Computed values

Formula; Symmetry; Case; Functional; Remark; Highest phonon wavenumber at q = 0 (without LO–TO splitting) [1/cm]
C14H10Br4FeS9; P-1, no. 2; at p = 4 GPa; r2SCAN+D3(BJ); without LO-TO splitting; 3164
Al2C3Mn5; R-3m, no. 166; -; PET-OMat-S (machine-learned potential); without LO-TO splitting; 657
Cu2InTa; P4/mmm, no. 123; -; PET-OMat-S (machine-learned potential); without LO-TO splitting; 186
BrCl2ILi4; I-4, no. 82; -; PET-OMAD-S+D3(BJ) (machine-learned potential); without LO-TO splitting; 412